DFT-PBE predicts that the vanadium molybdenum boride V₂MoB₆ (#12) has a magnetic moment of 0.00 μB per atom.
DFT-r2SCAN predicts that full-Heusler ScPd₂Sn has a magnetic moment of 0.00 μB per atom.
DFT-PBE predicts that LiNiFeF6 (C2/m) has a magnetic moment of 0.33 μB per atom.
r2SCAN+rVV10 gives the rubidium copper chloride Rb₃Cu₂Cl₇ (#68) a magnetic moment of 0.00 μB per atom.
r2SCAN+rVV10 predicts that Mo₃Si₄O₈S₆ (#189) has a magnetic moment of 0.00 μB per atom.
r2SCAN+rVV10 gives TlSe-type InGaSe2 (I4/mcm) a magnetic moment of 0.00 μB per atom.
DFT-r2SCAN predicts that RbClO4 (Pnna) has a magnetic moment of 0.00 μB per atom.
DFT-r2SCAN predicts that the lanthanum manganese germanide LaMnGe₂ (#63) has a magnetic moment of 0.00 μB per atom.
r2SCAN+rVV10 gives RbNaSb₂O₆ (#12) a magnetic moment of 0.00 μB per atom.
DFT-r2SCAN gives the cesium ruthenium rhodium hydride Cs₂RuRhH₆ (#164) a magnetic moment of 0.00 μB per atom.
DFT-r2SCAN predicts that AcMgTl₂ intermetallic (#225) has a magnetic moment of 0.00 μB per atom.
DFT-r2SCAN gives the strontium cobalt indium oxide Sr₂CoInO₅ (#46) (remark: the magnetic order is undecided) a magnetic moment of 0.34 μB per atom.
DFT-r2SCAN gives LiLuTi2O6 (R3) a magnetic moment of 0.00 μB per atom.
DFT-r2SCAN predicts that BNT (#26) has a magnetic moment of 0.00 μB per atom.
DFT-PBE predicts that Cs₂PtHg intermetallic (#164) has a magnetic moment of 0.00 μB per atom.
DFT-r2SCAN gives the lithium silver oxide Li₂AgO₂ (#71) a magnetic moment of 0.00 μB per atom.